Simulation summary

rev-vdW-DF2 run on reaction Ru(C2H4)Cp(CO)2* → RuCp(CO)2* + C2H4* on Ru(10-15) (remark: this method missed its lab check; the saddle is mainly another motion than the bond's breaking) finished: E_TS − E_IS, with the adsorbed reactant as initial state = 0.07 eV
r2SCAN ΔSCF on r2SCAN+rVV10 geometries run on dried amorphous SiO2, with strained, exposed Si and 1.4 free OH per nm², surface O atom (bonded to 2 Si, and to Mo of the adsorbate; 0.8 Å below the adsorbate-free surface's top heavy atom; one of 2 alike) beside reacted Mo(NMe2)4 (split into C6H18MoN3 (on O) and C2H6N (on Si)), coverage 0.69 per nm² (remark: its lab check passed, but had no case like this; one small patch, and a learned potential made the glass; the surface is metastable, as it has a lower form; other products may be lower) finished: initial-state contribution to the O 1s core-level shift relative to the substrate peak = 0.35 eV
LC-ωPBE-D3(BJ)/SMD//B3LYP-D4 run on Ge-H bond cleavage in Ge(SiH3)2(OH)-H (SiGe cluster model) by aqueous OH⁻, associative pathway, 3 additional explicit waters, etchant concentration 1 mol/L (remark: this method missed its lab check) finished: relative Gibbs energy of the pre-reactive complex (25 °C, separated reactants as zero) = 12.4 kJ mol⁻¹, first transition-state free energy with respect to infinitely separated reactants (germanium–oxygen bond formation and hydrogen transfer, 25 °C) = 37.7 kJ mol⁻¹, free-energy difference at 25 °C (first intermediate, an adduct, minus separated reactants) = 38.2 kJ mol⁻¹, Gibbs energy of the 2nd intermediate with respect to the infinitely separated reactants at 25 °C (bond ruptured, new group attached to the centre) = 98.2 kJ mol⁻¹, ΔG(separated reactants → H-transfer TS3) at 25 °C = 99.1 kJ mol⁻¹, ΔG of the product complex vs. separated reactants (25 °C) = 10.8 kJ mol⁻¹
HSE06 on r2SCAN geometries run on InGaZnO4 in the amorphous state, In atom (bonded to 5 O at 2.02 to 2.40 Å), quenched sample no. 8, free of defects (remark: such values missed their lab check, which had only other elements; a learned potential made the glass) finished: ¹¹⁵In NQCC (C_Q) = 325 MHz
PBE0-D3(BJ)//ωB97X-D3(BJ) run on gaseous Cu(NMe2)2⁺, singlet, cation of: bis(dimethylamido)copper (remark: a ground state's spin is unsure) finished: E_el(S = 1) − E_el(S = 0) = 0.05 eV
scalar-relativistic LDA run on pair of neutral Cu and Cd atoms in vacuum, head-on approach along the lowest potential curve found, at the stated c.m. energy (remark: not checked against measurements) finished: apsis of the collision at 1000 eV = 0.617 Å, apsis of the collision at 3000 eV = 0.4462 Å
rev-vdW-DF2 run on lone rhodium atom on a free-standing one-layer 1H-TaS2 membrane with one vacant S column (two S atoms missing), relaxed adsorption geometry (remark: the same calculation in r2SCAN+rVV10 missed its lab check) finished: atom-to-midplane distance of the sheet = 1.19 Å
r2SCAN-D4//ωB97X-D3(BJ) run on electron-impact dissociative attachment of GeOF gas forming GeF and O⁻ (remark: not checked against measurements) finished: thermochemical onset at 0 K = 2.78 eV
RPBE//rev-vdW-DF2 run on *CH3CHCH → *CH3CCH + *H over Rh(211) finished: E_TS − E_IS, with the adsorbed reactant as initial state = 0.68 eV
PBE0-D3(BJ)//ωB97X-D3(BJ) run on gas-phase dissociative ionization e⁻ + AcOMe → CH3OC(O)CH2⁺ (rearranged) + H + 2 e⁻, parent molecule: methyl acetate finished: thermochemical onset at 0 K = 12.49 eV
transition-state theory on r2SCAN+rVV10 run on clean (111) surface of copper, reaction nPrCOOH → C4H7O2* + H* (by O-H scission; nPrCOOH = butanoic acid), cell footprint 0.88 nm², gas pressure set to 10 Pa (remark: this method missed its lab check on sticking probabilities; assumes that the H is carried off) finished: log10 of the net rate per site in s⁻¹ at 150 °C, for this reaction in the absence of competing ones = 3.5, log10 of the net rate per site in s⁻¹ at 250 °C, for this reaction in the absence of competing ones = 2.9, log10 of the net rate per site in s⁻¹ at 350 °C, for this reaction in the absence of competing ones = 2.5, log10 of the net rate per site in s⁻¹ at 450 °C, for this reaction in the absence of competing ones = 2.2
RPBE//rev-vdW-DF2 run on the reaction MoOBr4* → MoOBr3* + Br* on Mo(111) (remark: no saddle, as the path falls straight to the products; a reactant or product has no intact minimum; further bonds break past the saddle) finished: top of the proposed energy profile, with the gas-phase reactant as the zero of energy = -5.38 eV
PBE0-D3(BJ) run on gas-phase reaction S(OtBu)2 → S(OH)(OtBu) + Me2C=CH2 (remark: not checked against measurements) finished: ΔH^‡(298 K), single step = 194.9 kJ mol⁻¹, one-step entropy change on activation at 298 K and 1 bar = 19 J/(mol K)
PBE0-D3(BJ)/SMD//B3LYP-D4 run on splitting of the silicon–fluorine bond of Si(SiH3)3–F (a cluster mimicking silicon etched with a halogen) by OH⁻ in water, no further explicit waters, etchant at 1 mol/L, associative path (remark: this method missed its lab check; with so few waters the separated reactants lie too high, so the etchant seems too reactive) finished: relative Gibbs energy of the pre-reactive complex (25 °C, separated reactants as zero) = 20.5 kJ mol⁻¹, free energy of the adduct intermediate relative to the isolated reactants at 25 °C = -73.1 kJ mol⁻¹, free energy of the second transition state (Si–F bond breaking) relative to the isolated reactants at 25 °C = -41.1 kJ mol⁻¹, ΔG of the product complex vs. separated reactants (25 °C) = -74.1 kJ mol⁻¹
r2SCAN+rVV10 run on bare Si(100), with buckled dimers (p(2×2)), reaction GaMe3 → GaMe2* + Me* (dissociative adsorption), 1.18 nm² surface cell (remark: this method missed its lab check on barriers; no saddle was found; the barrier from the intact adsorbed state is unknown) finished: activation barrier (from the start of the path) = 0.00 eV
PBEsol ΔSCF on r2SCAN+rVV10 geometries run on amorphous Al2O3 with 7.2 OH per nm², C atom (bonded to 3 H and S) of intact adsorbed MeSO3H, coverage 0.90 per nm² (remark: not checked against measurements; one small patch, and a learned potential made the glass; the surface is metastable, as it has a lower form; at best metastable, as a reacted form is lower) finished: C 1s BE shift relative to C coordinated to 3 H and one S in methanesulfonic acid (MSA) vapor = -1.06 eV
GGA-PBEsol run on Gd-doped rocksalt Ga0.75Sc0.25N with 8.33% of the cation sites substituted, fully relaxed Ga32Sc12Gd4N48 supercell, one special quasi-random structure (remark: the same calculation in r2SCAN+rVV10 missed its lab check) finished: energy relative to the wurtzite phase = 383.8 meV per formula unit
ωB97M-V//r2SCAN+rVV10 with a CCSD(T) cluster correction run on Si0.5Ge0.5(100)-(2×1) surface, each dimer atom capped by one F, etch step (*Ge)2GeF2 + HF(g) → (*Ge)GeF3 + *GeH (HF breaking the Ge-Ge back bond; once the site has reacted with 1 F2), surface unit cell of 1.22 nm² (remark: not checked against measurements; one random arrangement of the alloy) finished: adsorption energy of the unreacted molecule (negative = exothermic) = -0.50 eV, product energy with respect to the separated reactants = 0.01 eV
r2SCAN with HSE06 band edges run on CuAu-ordered AlGaAs2, Ta_Al defect, ordered alloy, under the most favorable growth conditions for the defect, Δμ_Ta = -0.93 eV and Δμ_Al = -0.91 eV relative to the elemental phases (remark: not checked against measurements) finished: E_f(q = +2, E_F = E_VBM) = 1.48 eV, E_f(q = +1, E_F = E_VBM) = 1.83 eV, E_f(q = 0, E_F = E_VBM) = 2.67 eV, E_f(q = -1, E_F = E_VBM) = 4.70 eV, E_f(q = -2, E_F = E_VBM) = 7.14 eV, formation energy with the Fermi level at midgap = 2.67 eV
RPBE//rev-vdW-DF2 run on the reaction SiH2I2* → SiHI2* + H* on Si-terminated tetragonal MoSi2(112) precovered with 16.9 Si per nm², 1.24 nm² cell (remark: not checked against measurements; the surface itself rearranges; the layer rearranges into a lower form than its reference; the layer has a lower arrangement that the search missed) finished: reaction energy with each species adsorbed separately = -1.20 eV
RPBE on r2SCAN geometries run on Be substituting for Ta in amorphous Ta2N, averaged over the different sites (remark: not checked against measurements; a learned potential made the glass; only 2 sites gave a value; sites were chosen for an easy hop of the host's atom) finished: defect-pair binding energy with a neighbouring V_Ta (positive: attractive, negative: repulsive) = 0.37 eV, E_a(vacancy hop) − E_a(Ta self-hop), from barrier difference minus vacancy binding = -0.53 eV
HSE run on monoclinic HfO2 [P21/c], C on O's site next to C on O's site, in its lowest form at each charge (remark: not checked against measurements) finished: transition level ε(2+/1+) measured from the VBM = 3.54 eV, pressure coefficient of ε(+2/+1) − E_V = -10 meV/GPa, linear pressure coefficient of E_CBM − ε(+2/+1) = 10 meV/GPa
r2SCAN+rVV10 with HSE06 band edges run on GeAsSe [Pnna], N_Se defect, atoms exchanged with reservoirs of the pure elements (remark: not checked against measurements) finished: formation energy with the Fermi level at midgap = 2.14 eV, defect charge state q (E_F at midgap) = -1 e
r2SCAN ΔSCF on r2SCAN+rVV10 geometries run on bare RuAl(110), surface Ru atom (bonded to H, 6 Al and 4 Ru, and to C of the adsorbate; 0.1 Å above the adsorbate-free surface's top heavy atom; one of 2 alike) beside intact adsorbed MgCp2, coverage 1.00 per nm² (remark: its lab check passed, but had no case like this; partly dissociated, with a bond stretched by over 18%; at best metastable, as a reacted form is lower) finished: Ru 3d5/2 chemical shift referenced to the substrate's own Ru 3d5/2 line = 0.03 eV, initial-state contribution to the Ru 3d5/2 core-level shift relative to the substrate peak = 0.09 eV, final-state contribution to the Ru 3d5/2 core-level shift relative to the substrate peak = -0.06 eV